HSE06 gives Mg on C's site next to S on C's site in C (space group Fd-3m) (charge -1, spin 1/2, about Cs symmetry, nucleus: C with 3 C at 1.52 to 1.54 Å and 1 S at 1.71 Å, 1.71 Å from the atom with the most spin, mean of 2 alike) (remark: this charge is never the stable one; probably depends on the cell's size) a ¹³C hyperfine A-tensor eigenvalue closest to zero of 31.0 MHz, a principal ¹³C hyperfine coupling constant of intermediate magnitude of 32.0 MHz, an A(¹³C) principal value (largest in magnitude) of 34.4 MHz and a core polarisation term of the ¹³C isotropic HFCC of 1.15 MHz.

HSE06 predicts that the ($\mathrm{F_{C}}$ + $\mathrm{Ga_{Si}}$) complex in 4H-carborundum (4H polytype, charge +1, spin 1/2, on the hexagonal site of Si and the quasi-cubic site of C, about C1 symmetry, nucleus: C with 4 Si at 1.85 to 1.89 Å, 1.85 Å from the atom with the most spin) (remark: this charge is never the stable one) has a ¹³C hyperfine A-tensor eigenvalue closest to zero of 1.26 MHz, a principal ¹³C hyperfine coupling constant of intermediate magnitude of 1.42 MHz, an A(¹³C) principal value (largest in magnitude) of 12.0 MHz and a core polarisation term of the ¹³C isotropic HFCC of -2.47 MHz.